First-principles data

[r²SCAN on HSE06 geometries] cubic gallium monophosphide, phosphorus–gallium divacancy, charge -1, spin 1/2, about Cs symmetry (remark: this charge is never the stable one): summed spin population Σρ(Ga) = 0.73 electrons, summed spin population Σρ(P) = 0.27 electrons
[DD-PBE0 on HSE06 geometries] monoclinic gallium sesquioxide, O monovacancy next to a N atom occupying an O lattice site, charge 0, spin 1/2, on the O site with 3 Ga at a mean 1.91 Å and the O site with 4 Ga at a mean 2.01 Å, about Cs symmetry (remark: this charge is never the stable one): summed spin population Σρ(Ga) = 0.64 electrons, summed spin population Σρ(N) = 0.03 electrons, summed spin population Σρ(O) = 0.33 electrons
[hybrid DFT (HSE06)] alpha-gallium mononitride, Ni atom occupying a Ga lattice site, charge 0, spin 3/2, about C3v symmetry: summed spin population Σρ(Ga) = 0.05 electrons, summed spin population Σρ(N) = 0.97 electrons, summed spin population Σρ(Ni) = 1.98 electrons
[DD-PBE0 on HSE06 geometries] InGaZnO4 (P2/m), S on O's site, Ga and Zn ordered in rows, charge +3, spin 1/2, on the O site with 3 In and 1 Zn at a mean 2.12 Å, about C1 symmetry (remark: this charge is never the stable one): summed spin population Σρ(Ga) = 0.00 electrons, summed spin population Σρ(In) = 0.01 electrons, summed spin population Σρ(O) = 0.46 electrons, summed spin population Σρ(S) = 0.48 electrons, summed spin population Σρ(Zn) = 0.04 electrons
[DD-PBE0 on HSE06 geometries] rutile TiO2 (P42/mnm), Ga on Ti's site, charge 0, spin 1/2, about C1 symmetry: summed spin population Σρ(Ga) = -0.01 electrons, summed spin population Σρ(O) = 1.07 electrons, summed spin population Σρ(Ti) = -0.06 electrons
[r²SCAN on HSE06 geometries] quartz (silicon(IV) oxide) (P3221), N atom occupying an O lattice site next to a Ga atom occupying a Si lattice site, charge +1, spin 1/2, about C1 symmetry: summed spin population Σρ(Ga) = -0.01 electrons, summed spin population Σρ(N) = 0.67 electrons, summed spin population Σρ(O) = 0.33 electrons, summed spin population Σρ(Si) = 0.01 electrons
[hybrid DFT (HSE06)] wurtzite zinc monoxide, Zn monovacancy next to a Ga atom occupying a Zn lattice site, charge 0, spin 1/2, about C1 symmetry: summed spin population Σρ(Ga) = 0.00 electrons, summed spin population Σρ(O) = 0.98 electrons, summed spin population Σρ(Zn) = 0.02 electrons
[hybrid DFT (HSE06)] elemental silicon-I, substitutional Sn next to substitutional Ga, charge 0, spin 1/2, about C3v symmetry (remark: probably depends on the cell's size): summed spin population Σρ(Ga) = 0.14 electrons, summed spin population Σρ(Si) = 0.67 electrons, summed spin population Σρ(Sn) = 0.19 electrons